Within DFT-LDA, the (11-20) surface of rhombohedral ordered HgS0.2Se0.8 (R3m) (6.5 Å film) is found to have an ionization potential of 5.50 eV.
The (001) surface of AgReO4 scheelite (8.7 Å film) was studied in BLYP, where its electron affinity equals 5.01 eV.
LiMnO2 (Fddd) was studied in GGA-PBEsol, where its calculated largest spacing between adjacent energy levels near the Fermi level equals 0.854 eV and its calculated electronic gap between occupied and empty levels equals 0.854 eV.
rhombohedral hafnium vanadium hydride (HfVH4) (R-3m) was studied in GGA-PBE, where its calculated energy band gap equals 0.00 eV.
Within rev-vdW-DF2, a Bi_{Te} center (site 2 of 3) in trigonal WMoSeTe3 (P-3m1) (1 in 18) is found to have a length of lattice vector a of 3.472 Å, a unit-cell edge length c of 27.74 Å, a mean dopant–neighbour distance over the 3 closest atoms of 2.884 Å and a change in cell volume per atom of -0.025 %.
Within DFT-LDA, the (11-20) surface of rhombohedral InGaAsSb (R3m) (8.8 Å film) is found to have an ionization potential of 4.85 eV.
Within revPBE, an Al_{Ru} (q = 0) center in orthorhombic La-Al-Ru compound LaAlRu (Imma) (under +2.25% of biaxial strain in the (001) plane (on the ordered crystal's own axes), 24-atom cell) is found to have a N(E) within ~0.4 eV of E_F of 0.692 states/eV per atom.
The (001) surface of orthorhombic Ag2SO4 (Fddd) (12.3 Å film) was studied in LAK, where its ionization potential equals 6.59 eV.
tetragonal ordered Al0.5In0.5P (P-4m2) was studied in GGA-PBEsol, where its atomic volume equals 22.8 A^3/atom.
A neutral N vacancy in InAlNSb (R3m) (28-atom cell) was studied in DFT-LDA (remark: doubtful), where its N(E) within ~0.4 eV of E_F equals 0.218 states/eV per atom.
Within PET-MAD-S 1.6+D3(BJ) (machine-learned potential), monoclinic Mg7CdS4Te2Se2 (Pm) is found to have an enthalpy of formation of -1.36 eV atom⁻¹.
Within rev-vdW-DF2, In substituting for Mo in WMoTe4 (P-6m2) (1 in 4) is found to have a length of lattice vector a of 3.550 Å, a unit-cell edge length c of 14.54 Å, a mean dopant–neighbour distance over the 6 closest atoms of 2.959 Å and a change in cell volume per atom of 4.117 %.